Computed values

tetragonal Ag5Al2 (I4/mmm), 2.5 GPa / PBEsol / volume: 16 Å³/atom